Within PET-OMat-S (machine-learned potential), 6H-SiC ((11-20) in-plane biaxial strain of +2.4%) is found to have an energy relative to the unstrained structure of 19.05 meV per atom and a ⟨σ∥⟩ (tension positive) of 11.69 GPa. WP2 (tungsten phosphide) (C2/m, #12) ((001) in-plane biaxial strain of -1.5%) was studied in PET-OMat-S (machine-learned potential), where its energy relative to the unstrained structure equals 6.205 meV per atom and its ⟨σ∥⟩ (tension positive) equals -4.397 GPa. ordered ZnSn0.5Si0.5O3 (R3, #146) (applied [0001]–[1-100] shear of +2.25%) was studied in rigid-ion Morse (force field), where its energy relative to the unstrained structure equals 1.385 meV per atom and its shearing stress (τ) equals 2.004 GPa. SrTiGeO5 (P21/c) (-2.4% biaxial strain in the (001) plane) was studied in rigid-ion Morse (force field) (remark: doubtful), where its energy relative to the unstrained structure equals 10.81 meV per atom and its ⟨σ∥⟩ (tension positive) equals -5.675 GPa.